Simulation summary

CsAlSe2 in C2/c
functional: SevenNet-l3i5 (machine-learned potential)
K0: 10 GPa

vanadium manganese silicide (V₅Mn₆Si) in Cmmm
functional: MACE-MPA-0 (machine-learned potential)
remark: without LO-TO splitting
highest-frequency Γ mode without LO–TO splitting: 306 cm-1

Ba₄Ge₂N₄Br₂ICl in P1
functional: HSE
D_calc: 4.372 g/cm^3
nearest-neighbor distance averaged over all atoms: 2.468 Å
unit-cell edge length a: 6.202 Å
b lattice parameter: 8.949 Å
c-axis length: 9.095 Å
⟨dNN⟩ (Ge site, 2-fold coordination): 1.682 Å

Pt2In in P63/mmc, -2% biaxial strain in the (0001) plane
functional: MACE-MPA-0 (machine-learned potential)
mean atomic volume: 17 Å³/atom